Formula, Symmetry, System, Theory, Remark, Result
4H-silicon carbide, P6_3mc, "Mg incorporated on the Si sublattice next to F at an interstitial site, 4H host, defect charge -1, C1 with pseudo-Cs symmetry", RPBE at r2SCAN's lattice, the structure changed as it relaxed; further local modes may be missing, F–C bond length at the defect 1.445 angstrom; Mg–F bond length at the defect 1.793 angstrom
hydroxylated (-111) surface of monoclinic HfO2 with 2.3 terminal and 2.3 bridging OH groups per nm², -, "F atom (bonded to C, and to Hf of the surface) of intact adsorbed CH3F, 0.76 nm⁻² coverage", r2SCAN+rVV10, -, r(F-C) 1.43 angstrom; fluorine–hafnium bond distance to the surface 2.33 angstrom; z coordinate relative to the highest non-hydrogen atom of the slab without adsorbate 0.5 angstrom